With r²SCAN, we obtain for radium chromium nitride (RaCrN2) (Cmce) a net magnetic moment μ of 0.00 μB/atom.

Calculations on hafnium nickel iridium silicide (Hf2NiIr3Si4) (P-4m2) with r²SCAN yield a computed VBM–CBM gap of 0.00 eV.

Calculations on titanium niobium nitride (Ti3NbN) (Pm-3m) with r²SCAN yield a real dielectric function ε_1(633 nm) of 1.7 and an imaginary permittivity ε″ at 633 nm of 23.

With r²SCAN, we obtain for sodium platinum gallium oxide (Na3PtGa3O8) (R-3m) an energy separation between the two highest valence bands of 0.00 eV.